OH-terminated α-cristobalite SiO₂(101) with 4.9 single Si-OH groups per nm², band of the rock of CH3 bonded to Si (mixed with the bend of OH bonded to Si; the highest in wavenumber of 3 such; 4 modes per cell) at the reacting site after the step O-H* + SiMe3(NMe2) → O-SiMe3* + HNMe2, lateral cell size 1.6 nm² by r²SCAN+rVV10 (remark: the product may have lower forms) → share of the assigned vibration in the band 48 %